Calculated properties

r²SCAN+rVV10 run on Sc2TeSe2 [Immm] finished: electron effective mass = 0.59 m_e
DFT-r2SCAN run on cubic Sr2InVO6 [Fm-3m] finished: electron effective mass = 2.70 m_e
r²SCAN+rVV10 run on Sc2S2IBr [Pmm2] finished: electron effective mass = 2.20 m_e
r²SCAN+rVV10 run on triclinic C12H10Cl2N2 [P-1] finished: electron effective mass = 7.50 m_e